Calculated properties

HSE predicts that monoclinic CdSbO2I (P21/m) has a theoretical E_gap of 2.33 eV.

r²SCAN gives SrCaMgAl (F-43m) a bare plasma frequency ω_pl of 4.31 eV, an rms electron group velocity at E_F of 6.29 ×10⁵ m/s and an interconnect figure of merit ρλ of 17.0 ×10⁻¹⁶ Ω m².

GW (G₀W₀@r²SCAN) predicts that trigonal MgZn2As2 (P-3m1) has a theoretical min. direct gap of 1.70 eV, a renormalisation factor Z at the valence-band maximum of 0.78, a QP renormalization factor Z_CBM of 0.79, a theoretical fundamental gap including spin–orbit effects of 0.79 eV and a theoretical min. direct gap (incl. SOC) of 1.61 eV.

r²SCAN+rVV10 predicts that triclinic C15H8ClFO2 (P-1) has an enthalpy of formation of -0.19 eV/atom.

r²SCAN+rVV10 predicts that C6H3O2NCl2 (P-1) has a mean atoms-in-molecules (AIM) basin volume for C of 9.7 Å^3, a mean atoms-in-molecules (AIM) basin volume for H of 5.8 Å^3, a mean atoms-in-molecules (AIM) basin volume for O of 15.8 Å^3, a mean atoms-in-molecules (AIM) basin volume for N of 6.8 Å^3 and a mean atoms-in-molecules (AIM) basin volume for Cl of 28.9 Å^3.

r²SCAN gives orthorhombic U2PuN3 (Immm) a Fermi-level DOS projected onto U 6d orbitals (per eV per U atom) of 0.18, a Fermi-level DOS projected onto U 5f orbitals (per eV per U atom) of 1.03, a Fermi-level DOS projected onto Pu 6d orbitals (per eV per Pu atom) of 0.16, a Fermi-level DOS projected onto Pu 5f orbitals (per eV per Pu atom) of 1.07 and a Fermi-level DOS projected onto N 2p orbitals (per eV per N atom) of 0.024.

r²SCAN predicts that hexagonal PuPdIn (P63/mmc) has a net magnetization of 0.00 Bohr magnetons per atom.

r²SCAN predicts that LaIr3Al5 (Pnma) has a 3p orbital population per Al atom (occupied states) of 2.1 and an occupied Al 3p band center relative to the Fermi level of -3.86 eV.

r²SCAN predicts that Li2Ce2Ge3 (Cmcm) has an intensity reflection coefficient at 450 nm of 45 %, an intensity reflection coefficient at 550 nm of 47 %, an intensity reflection coefficient at 633 nm of 46 % and an intensity reflection coefficient at 650 nm of 46 %.

r²SCAN predicts that tetragonal YSc2SnN (P4/mmm) has a mean atoms-in-molecules (AIM) basin volume for Y of 15.6 Å^3, a mean atoms-in-molecules (AIM) basin volume for Sc of 12.4 Å^3, a mean atoms-in-molecules (AIM) basin volume for Sn of 40.0 Å^3 and a mean atoms-in-molecules (AIM) basin volume for N of 15.2 Å^3.

r²SCAN gives TiNbCu (P4/nmm) a titanium electric field gradient (V_zz) of 1.23 ×10²¹ V/m², a η of the EFG at Ti of 0.00, an unsigned quadrupole coupling constant (QCC) of Ti of 7.36 MHz, a Ti NQR frequency ν_NQR (highest line) of 1.58 MHz, a niobium electric field gradient (V_zz) of 2.36 ×10²¹ V/m² and a η of the EFG at Nb of 0.00.

r²SCAN predicts that monoclinic K2CaCu3F12 (C2/m) has a minimum Cu–F interatomic distance of 1.86 angstrom, a minimum Ca–F interatomic distance of 2.31 angstrom and a minimum K–F interatomic distance of 2.64 angstrom.